Formula & Space group & System & Method & Remark & Result \\
\hline
wurtzite BeO & P63mc & N migration by the vacancy mechanism, path: the lowest for long-range travel within one plane, on O's site, paired with a vacancy of O, charge -1 & HSE06 & not checked against measurements & migration barrier E_m 5.08 eV \\
vanadium aluminum carbide (V2AlC) & P6_3/mmc & Ni(i) diffusion & HSE06 on r2SCAN geometries & not checked against measurements; a hybrid on so coarse a k-mesh is unreliable in a metal & migration barrier within the (001) plane 0.80 eV \\
ZrSi2 & Cmcm & Mo migration by the vacancy mechanism, on Zr's site, paired with a vacancy of Zr, axes c < a < b & r2SCAN & not checked against measurements; an upper bound; activation energies built on it missed their lab check & migration barrier E_m (∥ [100]) 4.64 eV; upper bound on E_m for in-plane migration in (010) 4.85 eV; E_m (3D), upper bound 5.79 eV; E_saddle,max (solute hops) − E_min (solute–vacancy pair) 4.23 eV \\
tantalum hemicarbide (Ta2C) & P-3m1 & Li(i) diffusion & PBEsol on r2SCAN geometries & not checked against measurements & migration barrier within the (001) plane 2.62 eV; E_m (3D), upper bound 3.55 eV; formation energy of the highest transition state for Li migration, referenced to bulk Li 6.11 eV \\